First-principles data

DFT-r2SCAN gives Ge10Lu11 in I4/mmm a net spin moment of 0.0 μB/atom.
DFT-r2SCAN gives Sr3BiN in Pm-3m a net spin moment of 0.0 μB/atom.
DFT-r2SCAN predicts that CoGeTi in P-62m has a net spin moment of 0.0 μB/atom.
DFT-r2SCAN gives AlBa2Ge2 in P4_2/mmc a net spin moment of 0.0 μB/atom.